Simulation summary

When BaCaAsF [P4/nmm] is calculated with r²SCAN+rVV10, the calculated least direct gap is 2.03 eV.

We ran HSE06 hybrid DFT on Al2V2O7 [C2/c] and found that its calculated least direct gap is 2.58 eV.

When NiCoCm₂O₆ [R3̄] is calculated with HSE06 hybrid DFT, the calculated least direct gap is 1.94 eV and the calculated band gap with spin-orbit coupling is 1.23 eV.

When Ca2LaSbO6 [R-3] is calculated with HSE06 hybrid DFT, the calculated least direct gap is 6.00 eV, the calculated band gap with spin-orbit coupling is 5.62 eV and the calculated least direct gap with spin-orbit coupling is 6.00 eV.